Simulation summary

crystal	symmetry	system	functional	remark	result
bare RuAl(110)	-	surface Ru atom (bonded to 6 Al and 4 Ru, and to 2 C of the adsorbate; 0.2 Å above the adsorbate-free surface's top heavy atom) beside intact adsorbed NiCp2, coverage 1.00 per nm²	PBEsol ΔSCF on r2SCAN+rVV10 geometries	its lab check passed, but had no case like this; partly dissociated, with a bond stretched by over 18%; its calibration, in a metal, may not carry over	ruthenium 3d5/2 electron binding energy below the Fermi level after calibration against a single experimental peak 278.94 eV
CH3N* → CH3* + N* on the Si-terminated CoSi2(111) surface	-	-	RPBE//rev-vdW-DF2	not checked against measurements; the surface itself rearranges	reaction energy with each species adsorbed separately 0.48 eV
intermetallic Zr6CuBi2	P-62m	at the r2SCAN equilibrium geometry	r2SCAN+SOC	-	areal ballistic conductance for transport normal to the (0001) plane 0.627 ×10¹⁵ S/m²; areal ballistic conductance for transport normal to the (10-10) plane 0.198 ×10¹⁵ S/m²; areal ballistic conductance for transport normal to the (11-20) plane 0.197 ×10¹⁵ S/m²; areal ballistic conductance for transport normal to the (10-11) plane 0.559 ×10¹⁵ S/m²
Br in place of one Ni atom 4.0 Å below the Ni/Si-terminated NiSi(111) surface	-	axes b < a < c	RPBE on rescaled rev-vdW-DF2 geometries	the same calculation in rev-vdW-DF2 missed its lab check on pure metals; metastable, as a structure with a displaced host atom lies over 1 eV lower	E_sub (Br from HBr(g) − ½ H2(g), Ni to FM bulk Ni) 5.68 eV